Computed values

Formula  Case  Theory  Remark  Result
an isolated pair of neutral O and Pd atoms  lowest electronic state found, positive if the Pd end is positive  scalar-relativistic r2SCAN  -  dipole moment at a separation of 0.2 Å -1.08 D; dipole moment at a separation of 0.25 Å -1.18 D; dipole moment at a separation of 0.3 Å 1.97 D; dipole moment at a separation of 0.35 Å 1.65 D; dipole moment at a separation of 0.4 Å 1.10 D; dipole moment at a separation of 0.45 Å 0.33 D
a-InGaZnO (In:Ga:Zn = 2:1:2)  28 Zn atoms, defect-free, quenched sample 3  r2SCAN with semicore states  such values missed their lab check; a learned potential made the glass  all-site mean magnitude of C_Q (eQV_zz/h) for ⁶⁷Zn 20.2 MHz; site-averaged magnitude of the ⁶⁷Zn NMR quadrupolar coupling C_Q (19 sites with 4 O in the first coordination shell) 21.1 MHz; site-averaged magnitude of the ⁶⁷Zn NMR quadrupolar coupling C_Q (8 sites with 5 O in the first coordination shell) 19.0 MHz
AlMe3 adsorbed on aminated monoclinic HfO2(001), with 3.8 bridging NH2 and 3.8 bridging OH per nm²  coverage 0.95 per nm², intact  HSE06-D3//r2SCAN+rVV10  not checked against measurements; counts from the monomer, though the vapour can be largely dimers; the surface is metastable, as it has a lower form  adsorbate binding energy Eb (more negative = stronger binding) -1.73 eV
C_i at an asymmetric Σ27 GB in bcc Mo ((1 4̄ 1)/(1̄1 4̄ 5), 35.4°)  site ranked 1 of 67 from the most stable by a learned potential, 0.79 solute atoms per nm²  r2SCAN meta-GGA  not checked against measurements; the solute changed the boundary's structure  solute segregation energy with respect to the most stable solute site in bulk Mo (negative for attraction) -2.49 eV